rock-salt indium mononitride (Fm-3m, cubic), in the HfN lattice by PBEsol → ν_H 0.288, isotropic aggregate V_P 7.079 km/s, transverse sound velocity v_t of the polycrystalline aggregate 3.860 km/s, elastic Debye temperature θ_D 570.9 K [observed: unstrained InN (P63mc): Debye temperature 660 K (calorimetric, fit over narrow temperature range, heat capacity Debye fit)]